DFT results

* tetragonal IrRh₃Co₄Al₈ [P4/mmm, No. 123]: DFT-r2SCAN (remark: doubtful) volume per atom 12.4 Å³ per atom
* tetragonal Rh₂CoAl₃ [P4/mmm, No. 123]: DFT-HSE06 calculated energy gap 0.00 eV
* tetragonal HfTiZr₆Pd₄ [I4mm, No. 107]: HISS volume per atom 19.5 Å³ per atom
* orthorhombic Ru₃CoRh₂Al₆ [Cmmm, No. 65], platinum-on-cobalt substitution, 1 out of 4: MACE-MPA-0 (machine-learned potential) ΔE_sub -1.29 eV
* tetragonal TiRh₄Zn₂Ge [P4/mmm, No. 123]: DFT-PBEsol electronic DOS in a window of about ±0.4 eV centered on the Fermi energy 0.341 states/eV per atom
* Ca2Zn7Ga [P-4m2]: r2SCAN+D3(BJ)-ATM electronic DOS in a window of about ±0.4 eV centered on the Fermi energy 0.389 states/eV per atom
* Mo2Re2S5Te3 [Pm], Cl substituting for S (site 4 of 5), 1 in 10: DFT-r2SCAN electronic DOS in a window of about ±0.4 eV centered on the Fermi energy 0.346 states/eV per atom
* tetragonal Na₂CrO₄ [I4̄2m, No. 121]: DFT-HSE06 calculated energy gap 4.65 eV
* Ba2ZnAgPb2 [C2/m]: DFT-r2SCAN electronic DOS in a window of about ±0.4 eV centered on the Fermi energy 0.668 states/eV per atom
* W2MoGe3Si3 [Cm], neutral Si vacancy (next to 3 Ge, 2 Mo, 2 Si and 3 W), 27-atom cell, from the pure elements: DFT-r2SCAN formation enthalpy 2.25 eV
* tetragonal Ta₂NbCr₅N₄ [P4mm, No. 99], neutral chromium vacancy (site 3 of 5), pure-element reservoirs, 48-atom supercell: MACE-MPA-0 (machine-learned potential) formation enthalpy 2.33 eV
* monoclinic Cs₂SrZn₂S₄ [C2/m, No. 12], (010) face, d_slab = 6.1 Å: PET-OMat-S (machine-learned potential) surface energy σ 0.44 J/m^2
* tetragonal Mg₄LaIr₂ [P4₂/mnm, No. 136]: DFT-PBEsol electronic DOS in a window of about ±0.4 eV centered on the Fermi energy 0.396 states/eV per atom
* fergusonite LuTaO₄ [C2/c, No. 15], indium-on-lutetium substitution, 1 out of 4: DFT-HSE06 a-axis length 6.901 Å, lattice constant b 10.90 Å, lattice parameter c 4.997 Å, mean dopant-site bond length (CN = 8) 2.319 Å, relative change in volume per atom -0.606 %
* tetragonal Y₂NiAl₄Si₂ [I4/mmm, No. 139], neutral yttrium vacancy, 36-atom supercell: vdW-DF-C09 electronic DOS in a window of about ±0.4 eV centered on the Fermi energy 0.333 states/eV per atom
* hexagonal Pd₃Cu [P6₃/mmc, No. 194], (0001) face, d_slab = 8.9 Å: BEEF-vdW work function 5.29 eV
* tetragonal HfPt₂Au [P4/mmm, No. 123]: DFT-PBEsol elastic stiffness constant C13 147.3 GPa, elastic stiffness constant C33 399.8 GPa, elastic stiffness constant C44 85.55 GPa, Hill-averaged Poisson ratio 0.347
* chalcopyrite-type AgFeS₂: DFT-r2SCAN largest on-site spin moment 3.473 Bohr magnetons
* tetragonal CaAu₆Ge₂ [P4/mmm, No. 123]: DFT-r2SCAN a-axis length 4.482 Å, lattice parameter c 8.603 Å
* orthorhombic GaAl₂PAs₂ [Immm, No. 71]: r2SCAN+D3(BJ) (remark: doubtful: it includes the strain energy of another functional's geometry) formation energy from the elements -0.22 eV/atom
* tetragonal SrTiNiAs₂ [I4̄m2, No. 119], (100) face, d_slab = 5.9 Å: DFT-r2SCAN nearest-neighbor distance averaged over all atoms 2.552 Å, film thickness measured between the outermost atomic centers 4.376 Å, minimum nearest-neighbour distance 2.317 Å
* hexagonal Zr₅MnSb₃ [P6₃/mcm, No. 193], tungsten-on-zirconium substitution (8-fold site), 1 out of 20: r2SCAN+rVV10 electronic DOS in a window of about ±0.4 eV centered on the Fermi energy 0.653 states/eV per atom, spin polarization P close to the Fermi level -9.72 %, net spin magnetisation per cell 10.16 Bohr magnetons, largest on-site spin moment 3.296 Bohr magnetons
* rhombohedral IrPt₃Sb₈ [R3̄, No. 148]: DFT-r2SCAN electronic DOS in a window of about ±0.4 eV centered on the Fermi energy 0.374 states/eV per atom
* rhombohedral Pb₂TiSnO₆ [R3, No. 146], neutral lead vacancy (site 2 of 2), 30-atom supercell: optB88-vdW calculated widest band gap in the vicinity of the Fermi level 1.812 eV, calculated gap between the highest occupied and lowest unoccupied levels 1.812 eV